| Compound | Symmetry | Case | Method | Remark | Electron band mass [m_e] | experiment |
|---|---|---|---|---|---|---|
| BN | Fmm2 | at 4 GPa | DFT-LDA | - | 0.43 | - |
| layered LiNbO$_2$ | - | pressurized to 8 GPa | optB86b-vdW | - | 1.58 | - |
| 3R-AgInO$_2$ | - | (0001) biaxial strain, ε = +1.2% | DFT (PBEsol) | doubtful: the gap is so narrow that the bands may be inverted | 0.30 | - |
| ScAlN2 | P-4m2 | - | WC | - | 0.62 | - |
| Pb$_3$Se$_2$Te | P$\bar{3}$m1, No. 164 | - | DFT (PBEsol) | doubtful | 0.11 | - |
| Li8PtO6 | R-3 | - | DFT-LDA | - | 3.15 | - |
| zinc-blende BAs | - | - | DFT (PBE) | - | 0.29 | - |
| 3C-SiC | F$\bar{4}$3m, No. 216 | uniaxially strained by -3% along [001], zero transverse strain | GFN1-xTB (tight binding) | doubtful: the result may have an error that comes from the set-up or the analysis | 0.43 | unstrained SiC (zincblende, F-43m): electron mass = 0.31 m_e |
| NaCl-type CaSe | - | - | DFT-LDA | - | 0.35 | - |
| cubic HgF$_2$ | - | - | DFT (PBE) | - | 0.27 | - |
| CaWO4 | I41/amd | - | DFT (PBEsol) | - | 1.12 | - |
| GaAl3As4 | P-43m | - | DFT-LDA | - | 0.14 | - |